ωB97M-V//r²SCAN+rVV10 predicts that B2H6 adsorbed on 4H-SiC(0001), with one H on each top Si atom (coverage 1.02 per nm², intact) (remark: not checked against measurements) has a binding energy to the surface (negative if bound) of -0.21 eV.